* gaseous LaCl2(NHtBu), name: (tert-butylamido)dichlorolanthanum: ωB97X-D3(BJ) shortest La-Cl distance (center to ligand) 2.620 Å, longest La-Cl distance (center to ligand) 2.640 Å, La-N distance 2.259 Å, Cl-La-Cl angle 122 degrees, smallest Cl-La-N angle 111 degrees, largest Cl-La-N angle 123 degrees